First-principles data

rVV10 gives WSn$_{3}$S$_{5}$Se$_{3}$ in Pm, #6 an incompressibility of 33 GPa.